First-principles data

- gas-phase abstraction pathway from ScCl$_{3}$ + SiH$_{3}$ to ScCl$_{2}$ + SiH$_{3}$Cl: PBE0-D3(BJ)//ωB97X-D3(BJ) (remark: the same calculation in ωB97M-V missed its lab check on activation energies; the saddle lies below the separated products) ΔH‡(298 K) relative to separated reactants on the doublet surface -29.5 kJ mol⁻¹
- monoclinic Ga$_{2}$O$_{3}$, F$_{\mathrm{O}}$-N$_{\mathrm{O}}$ pair, charge 0, on the O site with 3 Ga at 1.84 to 1.94 Å and the O site with 4 Ga at 1.87 to 2.07 Å, atom: F with 3 Ga at 1.88 to 2.25 Å, part of the defect: r²SCAN ground-state Bader charge of F -0.79 e